DFT results

GGA-PBE run on ZrGe2O6 (C222) finished: density = 3.082 g/cm³, mean distance to the nearest neighbour = 1.787 Å, lattice constant a = 5.513 Å, lattice constant b = 10.31 Å, lattice constant c = 6.300 Å, mean distance from the Zr site to its 4 nearest neighbours = 1.946 Å
GGA-PBEsol run on ZrOTe (I-4m2) finished: density = 6.033 g/cm³, mean distance to the nearest neighbour = 2.369 Å, lattice constant a = 5.309 Å, lattice constant c = 9.174 Å, mean distance from the Te site to its 3 nearest neighbours = 2.733 Å